Computed values

According to r²SCAN, Ba2CeO4 (No. 55) has a density of 6.12 g/cm³, an energy above competing phases of -11 meV/atom and a cohesive energy of 6.02 eV/atom.

At the r²SCAN level, Y2NiBeSi2 (Pmm2) shows a density of 4.66 g/cm³, an energy above competing phases of 17 meV/atom, a cohesive energy of 5.10 eV/atom and a states at Fermi level of 0.47 per eV per atom.

At the r2SCAN+U level, BaCu10O6 (P42212) shows a density of 5.84 g/cm³ and an energy above competing phases of 37 meV/atom.

According to r²SCAN, Bi8SiF6 (I4mm) has a density of 7.83 g/cm³, an energy above competing phases of 136 meV/atom and a cohesive energy of 3.34 eV/atom.

According to r2SCAN+rVV10, AgCuZnAlSe4 (No. 156) has a density of 5.25 g/cm³, an energy above competing phases of 188 meV/atom, a cohesive energy of 3.36 eV/atom and a states at Fermi level of 0.22 per eV per atom.

According to r²SCAN, CoPtSn4 (P4/mmm) has a density of 9.63 g/cm³, an energy above competing phases of 25 meV/atom, a cohesive energy of 4.07 eV/atom and a states at Fermi level of 0.27 per eV per atom.

At the r2SCAN+rVV10 level, MgMnS2 (No. 31) shows a density of 2.64 g/cm³, an energy above competing phases of 73 meV/atom and a cohesive energy of 4.19 eV/atom.

At the r²SCAN level, TcMn3Si4 (No. 146) shows a density of 6.20 g/cm³, an energy above competing phases of 44 meV/atom, a cohesive energy of 4.71 eV/atom and a states at Fermi level of 0.37 per eV per atom.

At the r²SCAN level, Pt6HfO8 (Fm-3m) shows a density of 11.22 g/cm³, an energy above competing phases of 134 meV/atom and a cohesive energy of 5.24 eV/atom.

According to PBEsol, Ba6NiIn2 (No. 189) has a density of 5.26 g/cm³ and a states at Fermi level of 1.22 per eV per atom.

According to r²SCAN, Bi2Ge2O7 (No. 14) has a density of 6.94 g/cm³ and a cohesive energy of 4.51 eV/atom.

At the r2SCAN+rVV10 level, ThSn2N (No. 63) shows a density of 8.28 g/cm³, an energy above competing phases of 98 meV/atom, a cohesive energy of 5.47 eV/atom and a states at Fermi level of 0.38 per eV per atom.

At the r²SCAN level, MgAuSb (No. 216) shows a density of 8.40 g/cm³, an energy above competing phases of -70 meV/atom, a cohesive energy of 3.03 eV/atom and a states at Fermi level of 0.13 per eV per atom.

Experimentally, Na2ZnSiO4 (Pc) has a density of 3.4 g/cm³ (single crystal). According to r²SCAN, Na2ZnSiO4 (C2221) has a density of 3.35 g/cm³ and a cohesive energy of 4.79 eV/atom.

According to r²SCAN, Mg2HgSe3 (No. 156) has a density of 4.92 g/cm³, an energy above competing phases of 16 meV/atom and a cohesive energy of 2.96 eV/atom.

According to r²SCAN, ZnNi3O7 (No. 148) has a density of 5.32 g/cm³, an energy above competing phases of 27 meV/atom and a cohesive energy of 4.24 eV/atom.

At the r²SCAN level, Sc3Ti4Ge2N10 (No. 164) shows a density of 4.99 g/cm³, an energy above competing phases of 27 meV/atom, a cohesive energy of 6.09 eV/atom and a states at Fermi level of 0.24 per eV per atom.

According to r2SCAN+U, Cs2Ni2W3O12 (No. 198) has a density of 5.90 g/cm³ and an energy above competing phases of 31 meV/atom.

According to r2SCAN+rVV10, Ba11SnSiAs8 (No. 45) has a density of 5.20 g/cm³, an energy above competing phases of 108 meV/atom and a cohesive energy of 3.88 eV/atom.

According to r²SCAN, AlSiCN (No. 156) has a density of 3.24 g/cm³, an energy above competing phases of 38 meV/atom and a cohesive energy of 6.09 eV/atom.

According to r²SCAN, TiV2B4 (No. 71) has a density of 5.22 g/cm³, an energy above competing phases of 22 meV/atom, a cohesive energy of 6.52 eV/atom and a states at Fermi level of 0.17 per eV per atom.

At the r2SCAN+rVV10 level, Tl2Ag2TeS (No. 11) shows a density of 8.75 g/cm³, an energy above competing phases of 11 meV/atom and a cohesive energy of 3.02 eV/atom.

At the r²SCAN level, LiY3O3N (No. 221) shows a density of 5.28 g/cm³, a cohesive energy of 6.25 eV/atom and a states at Fermi level of 0.147 per eV per atom.

At the r2SCAN+rVV10 level, InIr2S4 (No. 227) shows a density of 7.53 g/cm³, an energy above competing phases of 96 meV/atom, a cohesive energy of 4.76 eV/atom and a states at Fermi level of 0.29 per eV per atom.

At the r²SCAN level, Ag6MoSiO8 (No. 141) shows a density of 6.56 g/cm³, an energy above competing phases of 19 meV/atom and a cohesive energy of 4.32 eV/atom.

According to r²SCAN, BaBe2As2 (No. 164) has a density of 4.89 g/cm³, an energy above competing phases of 112 meV/atom and a cohesive energy of 3.74 eV/atom.

According to r2SCAN+rVV10, ordered PbAs0.25P0.75 (No. 148) has a density of 6.48 g/cm³, an energy above competing phases of 29 meV/atom and a cohesive energy of 3.30 eV/atom.

According to r²SCAN, PdSbAs (No. 198) has a density of 8.13 g/cm³, an energy above competing phases of 11 meV/atom, a cohesive energy of 3.51 eV/atom and a states at Fermi level of 0.25 per eV per atom.

At the r2SCAN+rVV10 level, ordered Ga0.25Al0.75P (No. 156) shows a density of 2.80 g/cm³, an energy above competing phases of 8 meV/atom and a cohesive energy of 4.22 eV/atom.

According to r²SCAN, BaLaScZrO6 (No. 7) has a density of 6.00 g/cm³, an energy above competing phases of 33 meV/atom and a cohesive energy of 6.95 eV/atom.

When W3Si (Pm-3n) is measured, the density is 16.2 g/cm³ (X-ray). According to r²SCAN, A15 W3Si (No. 223) has a density of 16.22 g/cm³, a cohesive energy of 7.20 eV/atom and a states at Fermi level of 0.382 per eV per atom.

At the r²SCAN level, YPdCu2AuPb (No. 8) shows a density of 11.30 g/cm³, an energy above competing phases of 84 meV/atom, a cohesive energy of 4.12 eV/atom and a states at Fermi level of 0.072 per eV per atom.